Simulation summary

Crystal; Symmetry; Functional; Result; experiment
Pb3Zn17S17; P3m1, #156; r²SCAN; "mass density 4.90 g cm⁻³; energy above the convex hull of competing phases 27 meV atom⁻¹; cohesive energy per atom 3.14 eV/atom; density of states at the Fermi level 0.04 per eV per atom"; -
Pd2Te2I; P-3m1, #164; r2SCAN+rVV10; "mass density 7.48 g cm⁻³; energy above the convex hull of competing phases 157 meV atom⁻¹; cohesive energy per atom 3.27 eV/atom; density of states at the Fermi level 0.70 per eV per atom"; -
Pt2GaAl2; P-3m1, #164; r²SCAN; "mass density 10.60 g cm⁻³; energy above the convex hull of competing phases 14 meV atom⁻¹; density of states at the Fermi level 0.16 per eV per atom"; -
MgZn3Ti2O8; P2221, #17; r²SCAN; "mass density 4.92 g cm⁻³; energy above the convex hull of competing phases 1 meV atom⁻¹; cohesive energy per atom 5.31 eV/atom"; -
CaGeH; P4/nmm; r²SCAN; "mass density 3.67 g cm⁻³; energy above the convex hull of competing phases 92 meV atom⁻¹; cohesive energy per atom 3.29 eV/atom; density of states at the Fermi level 0.17 per eV per atom"; -
La2GeI2; P-3m1, #164; r2SCAN+rVV10; "mass density 5.33 g cm⁻³; energy above the convex hull of competing phases -14 meV atom⁻¹; cohesive energy per atom 4.57 eV/atom"; -
KVO3; Pbcm; r²SCAN; "mass density 2.93 g cm⁻³; energy above the convex hull of competing phases -19 meV atom⁻¹; cohesive energy per atom 5.34 eV/atom"; density = 2.848 g/cm³ (orthorhombic, calculated from measured cell, X-ray density)
RbZn4As3; P4/mmm, #123; r2SCAN+rVV10; "mass density 5.42 g cm⁻³; energy above the convex hull of competing phases -18 meV atom⁻¹; cohesive energy per atom 2.48 eV/atom"; -
Li2CeBr4Cl2; C2/m, #12; r2SCAN+rVV10; "mass density 3.71 g cm⁻³; energy above the convex hull of competing phases 22 meV atom⁻¹; cohesive energy per atom 3.69 eV/atom"; -
Ra2Pt; Fd-3m, #227; r²SCAN; "mass density 7.33 g cm⁻³; energy above the convex hull of competing phases 9 meV atom⁻¹; cohesive energy per atom 3.51 eV/atom; density of states at the Fermi level 0.85 per eV per atom"; -
ErCuSi; P63/mmc; r²SCAN; "mass density 7.99 g cm⁻³; energy above the convex hull of competing phases -57 meV atom⁻¹; density of states at the Fermi level 0.32 per eV per atom"; -
LiInRh4O8; F-43m; r²SCAN; "mass density 6.79 g cm⁻³; energy above the convex hull of competing phases 5 meV atom⁻¹; cohesive energy per atom 4.67 eV/atom"; -
Lu2ScOsC4; Immm, #71; BEEF-vdW; "mass density 10.40 g cm⁻³; density of states at the Fermi level 0.35 per eV per atom"; -
RbBi2F7; Pmmn; r²SCAN; "mass density 5.86 g cm⁻³; energy above the convex hull of competing phases 27 meV atom⁻¹; cohesive energy per atom 3.84 eV/atom"; -
In2PoSe2; R3m, #160; r2SCAN+rVV10; "mass density 6.60 g cm⁻³; energy above the convex hull of competing phases 85 meV atom⁻¹; cohesive energy per atom 3.08 eV/atom; density of states at the Fermi level 0.09 per eV per atom"; -
NaCdSb; Pnma; r²SCAN; "mass density 5.29 g cm⁻³; cohesive energy per atom 2.01 eV/atom"; -